| compound | case | functional | remark | log10 of the Eyring rate constant per bond (s⁻¹) at 80 °C and 1 M etchant |
|---|---|---|---|---|
| Zr-N bond-breaking reaction in wet etching of an oxidized zirconium nitride surface (modeled as the cluster Zr(OH)₃-NHZr(OH)₃) by aqueous HF₂⁻ | 3 further explicit waters, etchant at 1 mol/L, a path on which the metal first binds the new group | PBE0-D3(BJ)/SMD//B3LYP-D4 | this method missed its lab check; the change with temperature is unreliable; the metal has fewer neighbors than in many solids, so may react far more easily than its film; the metal may hold too few waters; ωB97M-V's barriers on metals are below measured ones; forms with a further bridge, which can be much lower, were left out | 3.8 |